Simulation summary

compound & space group & case & functional & remark & energy of formation [eV per atom] \\
\hline
ScTl5S4 & C2/m & sheet, 1 layer & LDA & doubtful: it includes the strain energy of another functional's geometry & -0.72 \\
ZrPtZn & P-62m & - & PET-MAD-S 1.6 (machine-learned potential) & - & -0.93 \\